First-principles data

Within HSE06 + Boltzmann transport with a constant mean free path, rhombohedral K4Au7Ge2 (space group R-3m, #166) (r2SCAN-optimized geometry) (remark: not checked against measurements) is found to have a transverse orbital magnetoresistance Δρ/ρ (averaged over three axes, with field times mean free path at 100 T nm) of 1.8 %, a transverse orbital magnetoresistance Δρ/ρ (averaged over three axes, with field times mean free path at 1000 T nm) of 42 %, a longitudinal orbital magnetoresistance Δρ/ρ (averaged over three axes, with field times mean free path at 100 T nm) of 1.1 % and a longitudinal orbital magnetoresistance Δρ/ρ (averaged over three axes, with field times mean free path at 1000 T nm) of 32 %.

the gas-phase dissociative electron attachment e⁻ + AlH(SMe) → AlH + SMe⁻ was studied in CCSD(T)//ωB97X-D3(BJ) (remark: not checked against measurements), where its thermochemical threshold energy at 0 K equals 0.56 eV.

Within HSE06 + transition-state theory with a kT/h prefactor, regular O site near the interface between amorphous In3GaZn2O8 and amorphous Al2O3 on top of it (3.2 Å into the amorphous Al2O3 from interface 2, total charge +1, reaction: O-H → H on another O, sought towards the channel's middle) (remark: one path at one site in one model; the bonds that change differ from those named; not checked against measurements) is found to have a log10 of the zero-point-corrected forward rate per second (at 125 °C) of -1.1 and a log10 of the zero-point-corrected forward rate per second (at 400 °C) of 4.9.

an isolated pair of neutral Ta and Pt atoms (lowest electronic state found, the interaction energy over the bare nuclei's repulsion) was studied in scalar-relativistic r2SCAN (remark: not checked against measurements), where its screening function (1 Å apart) equals 0.00352.

the reaction Pt(CH3)2(cod)* + H* → Pt(CH3)(cod)* + CH4* on Si-terminated PtSi(011) (axes b < a < c) (cod: 1,5-cyclooctadiene) was studied in optB88-vdW//rev-vdW-DF2 (remark: this method puts whole depositions too far uphill), where its reaction energy (each species adsorbed separately) equals -0.34 eV.

Within r2SCAN+rVV10, wurtzite Al0.75Sc0.25N with Ga on 8.33% of the cation sites ((0001) film at -2% biaxial strain, one quasi-random Al32Sc12Ga4N48 cell, uniform polarization reversal through the layered hexagonal structure) (remark: not checked against measurements) is found to have a switching barrier of 463.5 meV per formula unit and an energy of the reversed state relative to the start, with the dopants left in place of 5.6 meV per formula unit.

Within r2SCAN+rVV10, a Mo atom (in ClMoO2; bonded to 2 O and Cl, and to Si of the surface) of the adsorbed product of the step Si-H* + MoO2Cl2 → Si-MoO2Cl* + HCl on hydrogen-passivated Si(111) surface with one H per outermost Si atom (surface coverage 0.87 nm⁻²) (remark: the product may have lower forms) is found to have a bond length Mo-O of 1.69 Å, a bond length Mo-Cl of 2.26 Å, a bond length Mo-Si (to the surface) of 2.55 Å and a height above the adsorbate-free surface's top heavy atom of 2.5 Å.

scission of surface-bound HCOOH into surface-bound HCO and OH on Ir(111) was studied in optB88-vdW//rev-vdW-DF2 (remark: the same calculation in rev-vdW-DF2 missed its lab check), where its activation barrier from the adsorbed reactant equals 0.39 eV and its energy of the transition state relative to the gas-phase reactant equals -0.37 eV.

Mo substituting for Si at the coincidence interface of tetragonal MoSi2(110) with Ru(0001) (one antisite atom per 1.24 nm², matched at 7:19 surface cells, rotated by 4.2°, Ru strained by 1.6% and 1.3%) was studied in r2SCAN meta-GGA (remark: not checked against measurements; an idealized interface, with no sites tried inside the Ru; the conductor would break within itself first), where its free-surface segregation energy from a substitutional site in bulk MoSi2 (negative if bound) (antisite atom on the MoSi2 fracture surface) equals -2.98 eV.

Within r2SCAN meta-GGA, Ag interstitial in a-NbN (relaxed from the largest voids, site-averaged) (remark: this method missed its lab check; a learned potential made the glass; the glass settled further at some sites; other atoms move most in some hops; some hops don't start from their lowest state; single hops understate the barrier to diffusion) is found to have a barrier of the easiest single hop of 2.09 eV and a solution energy at the easiest hop's saddle (against bulk Ag) of 3.64 eV.

tmeda adsorbed on Al/Ni-terminated NiAl(110) (tmeda: tetramethylethylenediamine) was studied in rev-vdW-DF2, where its shortest bond from adsorbate N to surface Al equals 2.33 Å, its longest C-N bond length within the adsorbate equals 1.49 Å and its C-C bond length within the adsorbate equals 1.52 Å.

L12 MgAg3 (space group Pm-3m, #221) was studied in GGA-PBEsol (remark: not checked against measurements), where its squared Drude plasma energy equals 75.0 eV².

Within rev-vdW-DF2, the reaction Zn(Me-amd)(C2H5)* → Zn(Me-amd)* + C2H5* on Cu(111) (Me-amd: N,N'-dimethylacetamidinate) (remark: this method missed its lab check; only an estimate, as no saddle converged; a reactant or product has no intact minimum) is found to have an energy of the transition state relative to the gas-phase reactant of -0.97 eV.

In-site-doped InAs (F-43m) with 6.6×10²⁰ Ge atoms per cm³ (3.7% of that sublattice) (periodic impurity array (q = 0), undoped r2SCAN+rVV10 latt. params., w/o SOC) was studied in r2SCAN meta-GGA (remark: not checked against measurements), where its Fermi level above the conduction band edge (undoped host with as many electrons in rigid bands) equals 1.344 eV and its density of states at the Fermi level (undoped host with as many electrons in rigid bands) equals 3.5e+21 per eV per cm³.

the reaction SiBrI2* → SiI2* + Br* on Si-terminated tetragonal MoSi2(112) was studied in harmonic transition-state theory on RPBE//rev-vdW-DF2 (remark: the surface itself rearranges), where its log10 of the forward rate constant in s⁻¹ (200 °C) equals 7.7, its log10 of the forward rate constant in s⁻¹ (300 °C) equals 8.6 and its log10 of the forward rate constant in s⁻¹ (400 °C) equals 9.2.

monoclinic (P21/c) ZrO2 with Sn on 3.12% of the cation sites and uncompensated vacancies on 1.56% of the O sites (stress-free, one quasi-random Zr31SnO63 cell) was studied in HSE06 hybrid DFT (remark: not checked against measurements), where its mean static permittivity (at fixed strain) equals 20.0, its mean optical permittivity equals 4.62, its lowest principal static permittivity (at fixed strain) equals 16.9, its middle principal static permittivity (at fixed strain) equals 20.8 and its highest principal static permittivity (at fixed strain) equals 22.4.